First-principles data

BaIn2Ge2 (space group I4/mmm) was studied in r²SCAN, where its interband ε2 (0.5 eV) equals 16, its interband ε2 (0.75 eV) equals 10, its interband ε2 (1 eV) equals 6.1, its interband ε2 (1.25 eV) equals 6.9, its interband ε2 (1.5 eV) equals 13 and its interband ε2 (2 eV) equals 19.